Simulation summary

O-site Se in monoclinic ZrO$_{2}$ (charge -1, spin 1/2, on the O site with 3 Zr at a mean 2.09 Å, about C1 symmetry, nucleus: O with 4 Zr at 2.15 to 2.27 Å, 2.27 Å from the atom with the most spin) was studied in HSE06, where its ¹⁷O Fermi contact term equals 1.85 MHz, its ¹⁷O dipolar hyperfine coupling T (A∥ = a$_{iso}$ + 2T) equals -2.01 MHz, its ¹⁷O C$_{Q}$ equals -0.81 MHz, its η$_{Q}$ equals 0.74, its atomic spin population (Voronoi partitioning) equals 0.023 electrons and its spin-up minus spin-down p occupation in the atom's PAW sphere equals 0.002 electrons.
Within r2SCAN on HSE06 geometries, a pair made of Hf-site W and Hf-site Sc in monoclinic HfO$_{2}$ [P2$_{1}$/c, No. 14] (charge +2, spin 1/2, about C1 symmetry, nucleus: O with 3 Hf at 2.03 to 2.16 Å, 2.75 Å from the atom with the most spin) (remark: in a test radical the isotropic part was over 25% off the all-electron value) is found to have a ¹⁷O Fermi contact term of -13.1 MHz and a ¹⁷O dipolar hyperfine coupling T (A∥ = a$_{iso}$ + 2T) of -13.5 MHz.
Fe on Ga's site next to Ge on Ga's site in β-Ga2O3 [C2/m] (charge 0, spin 2, on the Ga site with 4 O at a mean 1.84 Å and the Ga site with 6 O at a mean 2.00 Å, about C1 symmetry, nucleus: O with 1 Ge at 1.73 Å, 1 Ga at 1.97 Å and 1 Fe at 2.13 Å, 2.13 Å from the atom with the most spin) was studied in HSE06, where its ¹⁷O Fermi contact term equals -11.7 MHz, its ¹⁷O dipolar hyperfine coupling T (A∥ = a$_{iso}$ + 2T) equals -1.57 MHz, its ¹⁷O C$_{Q}$ equals -6.59 MHz, its η$_{Q}$ equals 0.46, its atomic spin population (Voronoi partitioning) equals 0.037 electrons and its spin-up minus spin-down s occupation in the atom's PAW sphere equals 0.005 electrons.
Within r2SCAN on HSE06 geometries, a pair made of Al-site Y and O-site C in sapphire (Al$_{2}$O$_{3}$) (charge 0, spin 1, about C1 symmetry, nucleus: O with 3 Al at 1.83 to 2.02 Å and 1 Y at 2.26 Å, 2.69 Å from the atom with the most spin) (remark: in a test radical the isotropic part was over 25% off the all-electron value) is found to have a ¹⁷O Fermi contact term of -13.8 MHz and a ¹⁷O dipolar hyperfine coupling T (A∥ = a$_{iso}$ + 2T) of -4.68 MHz.
Within r2SCAN on HSE06 geometries, a pair made of Si-site Sn and O-site S in α-quartz SiO$_{2}$ (charge -1, spin 1/2, about C1 symmetry, nucleus: O with 1 Si at 1.58 Å and 1 Sn at 1.98 Å, 1.98 Å from the atom with the most spin) (remark: in a test radical the isotropic part was over 25% off the all-electron value) is found to have a ¹⁷O Fermi contact term of -37.4 MHz and a ¹⁷O dipolar hyperfine coupling T (A∥ = a$_{iso}$ + 2T) of -5.69 MHz.
A pair made of a missing O atom and Ge-site Hf in alpha-quartz GeO$_{2}$ (charge +1, spin 1/2, about C1 symmetry, nucleus: O with 2 Ge at 1.74 to 1.75 Å, 3.36 Å from the atom with the most spin) was studied in r2SCAN on HSE06 geometries (remark: this charge is never the stable one; in a test radical the isotropic part was over 25% off the all-electron value), where its ¹⁷O Fermi contact term equals -7.83 MHz and its ¹⁷O dipolar hyperfine coupling T (A∥ = a$_{iso}$ + 2T) equals -0.89 MHz.
Within DD-PBE0 on HSE06 geometries, Hf-site Mn in ZrHfO$_{4}$ [Pc, No. 7] (polar orthorhombic phase, Hf and Zr in alternate (001) planes, charge +1, spin 2, about C1 symmetry, nucleus: O with 1 Mn at 1.90 Å, 1 Hf at 2.10 Å and 1 Zr at 2.26 Å, 1.9 Å from the atom with the most spin) (remark: a state with opposed spins is lower; the ground state is unsure) is found to have a ¹⁷O Fermi contact term of -5.93 MHz, a ¹⁷O dipolar hyperfine coupling T (A∥ = a$_{iso}$ + 2T) of -9.00 MHz, a ¹⁷O C$_{Q}$ of -3.52 MHz and an atomic spin population (Voronoi partitioning) of 0.177 electrons.
Within HSE06, Sn-site Ni in rutile SnO$_{2}$ (charge -1, spin 3/2, about D2h symmetry, nucleus: O with 1 Ni at 2.01 Å and 2 Sn at 2.05 Å, 2.01 Å from the atom with the most spin, mean of 2 alike) (remark: the ground state is unsure) is found to have a ¹⁷O Fermi contact term of -24.7 MHz, a ¹⁷O dipolar hyperfine coupling T (A∥ = a$_{iso}$ + 2T) of -4.19 MHz, a ¹⁷O C$_{Q}$ of 6.12 MHz, a η$_{Q}$ of 0.02, an atomic spin population (Voronoi partitioning) of 0.131 electrons and a spin-up minus spin-down s occupation in the atom's PAW sphere of 0.009 electrons.
Vanadium (V, which isn't a vacancy) on La's site in hexagonal La2O3 [P-3m1] (charge +1, spin 1/2, about Cs symmetry, nucleus: O with 1 V at 1.86 Å and 3 La at 2.56 to 2.62 Å, 1.86 Å from the atom with the most spin) was studied in r2SCAN on HSE06 geometries (remark: in a test radical the isotropic part was over 25% off the all-electron value), where its ¹⁷O Fermi contact term equals -4.42 MHz and its ¹⁷O dipolar hyperfine coupling T (A∥ = a$_{iso}$ + 2T) equals -8.94 MHz.
Mg-site Tc in B1 MgO (charge 0, spin 1/2, about D4h symmetry, nucleus: O with 6 Mg at 2.09 to 2.10 Å, 4.7 Å from the atom with the most spin, mean of 8 alike) was studied in r2SCAN on HSE06 geometries (remark: in a test radical the isotropic part was over 25% off the all-electron value), where its ¹⁷O Fermi contact term equals -0.71 MHz and its ¹⁷O dipolar hyperfine coupling T (A∥ = a$_{iso}$ + 2T) equals -0.24 MHz.
Si on Hf's site next to Y on Hf's site in HfSiO4 [I41/amd] (charge -2, spin 1/2, about C1 symmetry, nucleus: O with 2 Si at 1.65 to 1.70 Å and 1 Y at 2.39 Å, 1.7 Å from the atom with the most spin) was studied in DD-PBE0 on HSE06 geometries, where its ¹⁷O Fermi contact term equals -64.3 MHz, its ¹⁷O dipolar hyperfine coupling T (A∥ = a$_{iso}$ + 2T) equals -7.24 MHz, its ¹⁷O C$_{Q}$ equals -5.81 MHz and its atomic spin population (Voronoi partitioning) equals 0.044 electrons.
Within DD-PBE0 on HSE06 geometries, a missing O atom in zircon (ZrSiO$_{4}$) (charge +1, spin 1/2, about Cs symmetry, nucleus: O with 1 Si at 1.66 Å and 2 Zr at 2.16 to 2.27 Å, 3.92 Å from the atom with the most spin) (remark: this charge is never the stable one) is found to have a ¹⁷O Fermi contact term of -6.05 MHz, a ¹⁷O dipolar hyperfine coupling T (A∥ = a$_{iso}$ + 2T) of -1.44 MHz and an atomic spin population (Voronoi partitioning) of 0.029 electrons.